At the GFN1-xTB (tight binding) level, rock-salt AgBr (Fm-3m) (+1% biaxial strain in the (111) plane, other dimensions held) shows a lowest q = 0 optical phonon frequency ν_opt (minus sign if imaginary) of 53.51 cm⁻¹.